Simulation summary

With r2SCAN, we obtain for monoclinic Ba2 Mg2 Zn3 (C2/m) a cell volume per atom of 26.4 Å3/atom. With r2SCAN+U, we obtain for monoclinic Ag1 Fe1 O6 Si2 (C2/c) a magnetization M of 0.00 μ_B/atom. With r2SCAN+rVV10, we obtain for monoclinic Ce2 La1 Rb3 S6 (C2/m) a DOS effective mass md* of the conduction band of 2.1 m_e, a CB effective density of states at 300 K of 7.7e+19 per cm³, a separation between the lowest conduction band and the next one of the same spin of 0.01 eV, an absolute energy difference between the majority- and minority-spin conduction band edges of 0.10 eV, a mh* (DOS) of 14 m_e and a VB effective density of states at 300 K of 1.3e+21 per cm³. With r2SCAN, we obtain for tetragonal In5 Ru1 Zr1 (P4/mmm) a spectral reflectance R(λ) at 450 nm of 50 %, a spectral reflectance R(λ) at 550 nm of 48 %, a spectral reflectance R(λ) at 633 nm of 46 % and a spectral reflectance R(λ) at 650 nm of 46 %. With r2SCAN, we obtain for rhombohedral Au1 Pt3 Si6 (R-3m) (remark: elastically unstable) a crystal density of 9.61 g/cm^3. With r2SCAN, we obtain for tetragonal Ag5 Zn3 (P4/mmm) an Ag-4d N(EF) per eV per Ag atom of 0.040 and a Zn-3d N(EF) per eV per Zn atom of 0.005. With r2SCAN, we obtain for cubic Ga1 Ru2 Sc1 (Fm-3m) an Im ε_inter at ħω = 0.5 eV of 146, an Im ε_inter at ħω = 0.75 eV of 47, an Im ε_inter at ħω = 1 eV of 27, an Im ε_inter at ħω = 1.25 eV of 23, an Im ε_inter at ħω = 1.5 eV of 9.2 and an Im ε_inter at ħω = 2 eV of 4.4. Calculations on tetragonal Ag3 Sc1 Zn4 (P4/mmm) with r2SCAN yield an absolute value of the nuclear quadrupole coupling constant of zinc of 2.79 MHz and a highest pure quadrupole resonance frequency of zinc of 0.813 MHz. With r2SCAN+U, we obtain for tetragonal Ba1 Fe1 La1 O4 (I4mm) a bulk modulus B0 of 115 GPa. With r2SCAN + spin-orbit coupling, we obtain for monoclinic H1 I1 O4 Zn1 (Cc) a spin-orbit-induced spin splitting in the valence band of 13 meV, a CB spin splitting of 45 meV and a linear spin-splitting coefficient of the conduction band of 0.25 eV Å. Calculations on monoclinic Mg2 Ni2 Sn1 (C2/c) with r2SCAN yield a principal EFG component Vzz at the Mg site of 0.96 ×10²¹ V/m², an EFG asymmetry (Mg) of 0.98, an absolute value of the nuclear quadrupole coupling constant of magnesium of 4.64 MHz, a highest pure quadrupole resonance frequency of magnesium of 1.23 MHz, a principal EFG component Vzz at the Ni site of -1.55 ×10²¹ V/m² and an EFG asymmetry (Ni) of 0.95. With r2SCAN, we obtain for CeFe2Si2 (I4/mmm) a volume scaling exponent of the magnetic moment of 0.69 and a K of 114 GPa.